RPBE on rescaled rev-vdW-DF2 geometries predicts that In in place of one Ta atom 4.6 Å below the Ta(110) surface (remark: the same calculation in rev-vdW-DF2 missed its lab check on pure metals) has a ΔE_sub (In from InH₃(g) − 3/2 H₂(g), Ta to Ta(s)) of -1.39 eV.
r2SCAN gives an O vacancy with added F near the interface of orthorhombic Hf0.5Zr0.5O2(100) on amorphous SiO2 (0.3 Å into the orthorhombic Hf0.5Zr0.5O2 from interface 1) (remark: one site in one model; one charge is only metastable; the same calculation in HSE06 missed its lab check) a (+1/0) charge transition level above the VBM of orthorhombic Hf₀.₅Zr₀.₅O₂ of 5.21 eV.
rev-vdW-DF2 gives MoOCl₃ (P2₁/c, no. 14) (remark: not checked against measurements; has imaginary modes; open d shells are described poorly without a U) a ΔfH at 298 K (harmonic) from Mo(s), O₂(g) at 1 bar and Cl₂(g) at 1 bar of -1.282 eV/atom.
r2SCAN gives an O atom (bonded to 1 In, 1 Ga and 1 Zn; 3.08 Å from the defect) at an O vacancy (charge +2; the missing O was bonded to 2 In and 2 Ga; nearest metals Ga at 2.0 Å, Ga at 2.3 Å, In at 2.5 Å, In at 2.5 Å and Ga at 3.0 Å) in a-InGaZnO₄ obtained at a quenching rate of 3 K ps⁻¹ (remark: such values missed their lab check; a learned potential made the glass) a ¹⁷O NMR quadrupolar coupling parameter C_Q of 5.13 MHz and an electric field gradient asymmetry parameter of 0.62.
detailed balance with unit sticking on r²SCAN+rVV10//rev-vdW-DF2 predicts that a CH₃CCH surface species on ScSi(010) with Sc and Si in the topmost layer (axis lengths c < a < b) (remark: the same calculation in rev-vdW-DF2 missed its lab check on binding energies) has a log10(k_des/s⁻¹) at 200 °C of -2.2, a log10(k_des/s⁻¹) at 300 °C of 1.2 and a log10(k_des/s⁻¹) at 400 °C of 3.6.
harmonic transition-state theory on optB88-vdW//rev-vdW-DF2 gives the reaction Zn(N(CH3)2)(C2H5)* → Zn(C2H5)* + N(CH3)2* on W(110) (remark: the same calculation in rev-vdW-DF2 missed its lab check on barriers; no saddle, as the path falls straight to the products) a log10(k1/s⁻¹), forward step, T = 200 °C of 13.0, a log10(k1/s⁻¹), forward step, T = 300 °C of 13.1, a log10(k1/s⁻¹), forward step, T = 400 °C of 13.1, a log10(k_rev/s⁻¹) at 300 °C, per site at unit coverages of 8.4 and a log10 of the reactive sticking coefficient at 300 °C of 0.0.
transition-state theory on HSE06-D3(BJ)//r²SCAN+rVV10 gives MoCl5 adsorbed on a full inhibitor layer of acetic acid (bound by AcOH + OH* → C2H3O2* + H2O; 6.7 per nm²) on amorphous HfO₂ surface bearing 6.7 OH groups per nm² (1.19 nm² supercell) (remark: not checked against measurements; one patch of a glass that a learned potential made; with estimated vibrations) an Arrhenius parameter Ea of molecular desorption at 400 °C of 1.35 eV, a log10 of the molecular desorption rate constant in s⁻¹ at 250 °C of 6.1, a log10 of the molecular desorption rate constant in s⁻¹ at 400 °C of 9.0 and a log10 of the molecular desorption rate constant in s⁻¹ at 550 °C of 10.8.
HSE06 on r²SCAN geometries gives an In atom (neighbours O at 2.12, 2.14, 2.15 and 2.31 Å; nearest metal Ga at 3.00 Å; 2.0 Å from the defect) with the most spin in its sphere at an O vacancy (charge +1; the missing O was bonded to 1 In and 3 Ga; nearest metals In at 2.0 Å, Ga at 2.1 Å, Ga at 2.2 Å, Ga at 2.4 Å and Ga at 3.1 Å) in non-crystalline In-Ga oxide of metal composition In:Ga = 1:2 (remark: a learned potential made the glass; this form is never the stable one in HSE06) a spin-up minus spin-down s-electron count in the atomic PAW sphere of 0.176 electrons, a p component of the local spin magnetization in the PAW sphere of 0.061 electrons and a net spin of d character in the atom's projector augmented-wave sphere of 0.008 electrons.